Calculated properties

[r2SCAN meta-GGA] low-density a-InGaZnO4 (ρ = 5.53 g/cm³), O atom (bonded to 1 Ga and 2 Zn at 1.81 to 1.95 Å), quenched, defect-free, sample ID 7 (remark: such values missed their lab check; a learned potential made the glass): quadrupole coupling C_Q of ¹⁷O = 3.41 MHz, field-gradient asymmetry η = 0.57